DFT (PBEsol) predicts that CeCo2P2 in I4/mmm has a volume of 13.8 Å3/atom.
HSE06 hybrid DFT predicts that K3H2F in Immm (pressurized to 4.5 GPa) has a calculated bandgap energy of 5.16 eV.
r2SCAN meta-GGA gives MgAl2SiO6 in R-3 a minimum optical phonon frequency ω_min at the Γ point (imaginary modes negative) of 249.1 cm-1, a mean electronic dielectric constant ε_∞ of 3.000, a long-wavelength refractive index n_∞ averaged over polarisation directions of 1.732 and a birefringence (n_e − n_o) of 0.001.
HSE06 hybrid DFT predicts that Ca4BiS2I in I4/mmm has a calculated lowest direct band-gap energy E_dir of 1.892 eV and a directionally averaged hole effective mass (harmonic mean) of 0.420 mₑ.
HSE06+BSE predicts that barium strontium calcium oxide (Ba2SrCaO4) in P2/m has a refractive index at 589 nm including excitonic effects of 2.096.
HLE17 gives ScTaN2O in Pmc21 a calculated lowest direct band-gap energy E_dir of 1.984 eV.
SOGGA11 predicts that intermetallic IrPt2 in C2/m has a near-Fermi-level density of states (DOS, window half-width ≈ 0.4 eV) of 1.452 states/eV per atom.
TM gives Sc6Bi3TeSe2 in C2/m a near-Fermi-level density of states (DOS, window half-width ≈ 0.4 eV) of 0.512 states/eV per atom.
PET-OMAD-S (machine-learned potential) gives BaBe2PAs in I4mm a C44 of 37.17 GPa, a Poisson's ratio (Hill) of 0.270, a polycrystalline longitudinal elastic wave velocity v_l of 4.756 km/s, a shear sound speed (polycrystalline) of 2.671 km/s and a θ_D from the mean sound velocity of 335.3 K.
r2SCAN meta-GGA gives beryllium cadmium telluride (Be4CdTe5) in I-4m2 (-0.8% uniaxial deformation along [001]) a strain energy per atom of 0.332 meV atom⁻¹ and an axial stress under uniaxial loading (tensile positive) of -0.533 GPa.
HSE06+BSE gives rubidium cadmium zinc fluoride (Rb2CdZnF6) in Fm-3m an exciton binding energy (lowest direct state) of 0.944 eV and a refractive index at 589 nm including excitonic effects of 1.591.
r2SCAN meta-GGA gives BaSr2MgTe4 in P2/m a minimum optical phonon frequency ω_min at the Γ point (imaginary modes negative) of 35.93 cm-1, a mean electronic dielectric constant ε_∞ of 5.930 and a long-wavelength refractive index n_∞ averaged over polarisation directions of 2.435.